At the VASP (PBE) level, aluminum homoepitaxy on the (100) surface at a growth temperature of 250 K and a growth rate of 100 ML/s shows an energy barrier for descending a step of 0.308 eV, a log10(island count per cm2) of 12.68, a bare seed fraction at 1 ML of 12.5 % and a fraction of atoms exchanged into the seed layer of 0.0 %.
At the GGA-PBE level, Au deposited on strained Pd(100) (ε = −2%) at 470 K with a flux of 100 ML/s shows an energy barrier for descending a step of 0.483 eV.
According to VASP (PBE), Pd(100) exposed to Ag at a flux of 0.01 ML/s at 225 K has an energy barrier for descending a step of 0.469 eV, a log10(island count per cm2) of 13.00, a bare seed fraction at 1 ML of 22.7 % and a fraction of atoms exchanged into the seed layer of 0.0 %.